Calculated properties

[DD-r²SCAN] monoclinic Ga₂O₃, Be_{Ga}, on Ga bonded to 4 O at 1.84 Å on average, magnetization 2 μB per cell at charge +1 and 1 μB per cell at charge 0 (remark: the same atoms are lower as another defect; the carrier changes its orbital on the way; the host also self-traps holes; from an extrapolated curve; such barriers missed their lab check, and real ones can be far lower): ΔEb for hole capture, q = 0 (classical, from potential energy curves along the configuration coordinate) = 0.00 eV
[DD-r²SCAN] monoclinic HfO₂ (space group P2₁/c), (N_{O} + N_{O}) complex, 3-fold Hf-coordinated O site (mean distance 2.08 Å) and 3-fold Hf-coordinated O site (mean distance 2.08 Å), total magnetic moment 1 μB for q = +3 and 2 μB for q = +2, metastable configuration for q = +3 (remark: it has rearranged away from the named sites; the spin is unsure; such barriers missed their lab check, and real ones can be far lower): classical electron capture barrier at charge +3 from the configuration coordinate diagram = 1.83 eV, Marcus electron-capture barrier, q = +3 = 1.53 eV
[HSE06] 3C-SiC (space group F-43m), Co_{Si}, total spin moment of 0 μB in the +1 charge state and 1 μB in the 0 charge state (remark: a lower electronic state was found; from an extrapolated curve; such barriers missed their lab check, and real ones can be far lower): classical electron capture barrier at charge +1 from the configuration coordinate diagram = 0.46 eV
[DD-r²SCAN] GaN, (B_{Ga} + Li_{Ga}) complex, total spin moment of 1 μB in the +1 charge state and 0 μB in the 0 charge state, with a metastable structure in the 0 charge state (remark: the same atoms are lower as another defect; such barriers missed their lab check, and real ones can be far lower): classical electron capture barrier at charge +1 from the configuration coordinate diagram = 0.20 eV, Marcus electron-capture barrier, q = +1 = 0.09 eV, Marcus barrier for hole capture in charge state 0 = 0.07 eV
[DD-r²SCAN] rutile (TiO₂), Mn_{Ti}, total spin moment of 3 μB in the 0 charge state and 4 μB in the -1 charge state (remark: depends on the cell's size; from an extrapolated curve; such barriers missed their lab check, and real ones can be far lower): classical electron capture barrier at charge 0 from the configuration coordinate diagram = 0.14 eV